With B3LYP-D4/C-PCM, we obtain for the second transition state in the aqueous cleavage of the Si-H bond of SiH3-H by F⁻ with NH4⁺ (3 further explicit waters, etchant at 1 mol/L, its parts already together, associative path; at this point: Si-H breaks and H transfer) a length of the Si–H bond to the leaving group of 1.883 Å and an imaginary-mode frequency νi (magnitude) of 700 cm^-1. Calculations on the reactant complex of the gas-phase oxidative addition Ir(C2H4)(acac) + SiH2Cl2 → IrH(SiHCl2)(C2H4)(acac) (singlet; acac: acetylacetonate) with ωB97X-D3(BJ) yield a distance between the Si and H atoms whose bond is broken in the reaction of 1.48 Å, a Si–H Mayer BO (bond cleaved in the reaction) of 0.94, a r_Ir–Si (bond formed during the reaction) of 2.28 Å, a Mayer bond index of the Ir-Si bond that the reaction creates of 0.98, a r_Ir–H (bond formed during the reaction) of 3.11 Å and a Mayer bond index of the Ir-H bond that the reaction creates of 0.00.